r²SCAN gives LaZr₂NbO₈ (I-4) a calculated band gap of 4.0 eV.

HSE gives Mg₂Nb₂Zr (I4/mmm) a calculated band gap of 0.0 eV.

r²SCAN+SOC predicts that TlSiTe₃ (C2/m) has a calculated band gap of 0.0 eV.

HSE gives Ti2PdAu (Fm-3m) a calculated band gap of 0.0 eV.

HSE predicts that HfWTi₂C₄ (Pmmm) has a calculated band gap of 0.0 eV.

HSE predicts that Sc3Pd2Ni (P4/mmm) (-3% uniaxial strain along [110], other dimensions held) has a calculated band gap of 0.0 eV.

LDA (VWN) predicts that Y₂CuSn (P4/mmm) has a calculated band gap of 0.0 eV.

GGA-PBEsol predicts that otavite (CdCO3) (R-3c) (at 6 GPa) has a calculated band gap of 3.0 eV.

LDA gives VMo₃N₄ (P-6m2) (strained +2.4% in shear between [0001] and [1-100]) a calculated band gap of 0.0 eV.

AM05 predicts that Sn₄SSeTe₂ (R-3m) (at p = 6 GPa) has a calculated band gap of 0.0 eV.

HSE gives MgLu₂HfO₆ (R-3) (constrained to the MgLa₂HfO₆ lattice) a calculated band gap of 5.3 eV.

GGA-PBEsol gives Cs₄AuBr₃ (Cmmm) a calculated band gap of 3.4 eV.

GGA-PBEsol predicts that W₃Rh (Pm-3n) has a calculated band gap of 0.0 eV.

HSE gives Hf2TiO6 (C2/m) a calculated band gap of 4.7 eV.

HISS predicts that Ta2MoB4 (Immm) has a calculated band gap of 0.0 eV.

LDA gives Hg₆MgS₂Se₅ (R3m) a calculated band gap of 0.0 eV.

mTASK gives Mg3Cd2ZnO6 (Amm2) a calculated band gap of 2.2 eV.

GGA-PBEsol predicts that Sr₆TiO₈ (Fm-3m) has a calculated band gap of 3.3 eV.

LDA predicts that BFCl2 (Cmcm) has a calculated band gap of 5.2 eV.

As measured, AgAlTe2 (chalcopyrite, I-42d) has a band gap of 2.27 eV (direct). r²SCAN predicts that AgAlTe₂ (R-3m) has a calculated band gap of 0.6 eV.

Measurements on SnO2 (P42/mnm) find a band gap of 3.5 eV (approximate). ωB97X predicts that rutile SnO2 (P42/mnm) has a calculated band gap of 7.8 eV.

SCAN predicts that La₅LiS₈ (I-4) has a calculated band gap of 2.3 eV.

HSE gives zircon-type BNbO₄ a calculated band gap of 4.3 eV.

optB88-vdW gives ScSb₂Se₂S₂Br (C2/m) (+1% strain applied along the [010] axis) a calculated band gap of 1.2 eV.

vdW-DF-cx gives Hf₃Rh₆Zn₂Ga (Immm) a calculated band gap of 0.0 eV.

LDA gives MgTiIrGa (F-43m) a calculated band gap of 1.0 eV.

HSE06+D3 gives ZnAt₂ (P-3m1) a calculated band gap of 2.2 eV.

WC predicts that Ca3PBr3 (Pm-3m) (-1.5% uniaxial strain along [001], other dimensions held) has a calculated band gap of 1.5 eV.

HSE predicts that ScGa2Al2N5 (R3m) (+1% biaxial strain in the (0001) plane) has a calculated band gap of 3.7 eV.

HSE gives Ti4AgAl5 (P4/mmm) a calculated band gap of 0.0 eV.

GGA-PBEsol gives ScTiAg₈ (P4/m) a calculated band gap of 0.0 eV.

As measured, Pd2InHf (Heusler, Fm-3m) has a band gap of 0 eV (a metal, no gap). HSE predicts that Pd₂InHf (P4/mmm) has a calculated band gap of 0.0 eV.